First-principles data

At the DFT-PBE level, HfCrNbN3 (space group I4mm) shows a mass density of 9.441 g/cm^3, a ⟨d$_{NN}$⟩ of 2.086 Å, a unit-cell edge length a of 3.121 Å, a c-axis lattice parameter of 13.20 Å and an average nearest-neighbor distance at the 6-coordinate Cr site of 2.201 Å.